Computed values

[HSE] near-interfacial V_O defect with one F atom added, a-ZrO₂ on a-Al₂O₃, distance from interface 1 into the amorphous Al₂O₃: 0.1 Å (remark: one site in one model; includes a wider rearrangement of the stack; a lower structure may be missing; not checked against measurements): F binding energy relative to interstitial F 5.5 Å into a-Al₂O₃, positive if bound, E_F at the VBM of a-ZrO₂ = 2.55 eV, F binding energy relative to interstitial F 5.5 Å into a-Al₂O₃, positive if bound, E_F at midgap of a-ZrO₂ = 1.77 eV